First-principles data

Mn2SSe (P21/m) was studied in DFT (PBE), where its first-shell ⟨d⟩ at the Mn site equals 2.817 Å.